DFT results

[r²SCAN+rVV10] non-crystalline MgSiO3, reaction Mg-O + H2O → Mg-OH + H-O of one molecule with one Mg-O bond, at one 3.04 Å bond picked as typical, with the attacked Mg bonded to 5 O, and the leaving O to 2 Si at angles of 77° and 149° to the bond, before the molecule comes (remark: a learned potential made the glass): Bader charge of the attacked Mg = 1.72 e, Bader charge of the leaving O = -1.64 e